Task: estimate the HSE06 result for orthorhombic AgCNS [Pnnm] (-2% uniaxial strain along [001]).
Answer: calculated lowest direct band-gap energy E_dir 3.582 eV

Q: What does r²SCAN give for RuTa15 [Pm-3m] (at 10 GPa)?
A: The electronic DOS in a window of about ±0.4 eV centered on the Fermi energy is 1.072 states/eV per atom.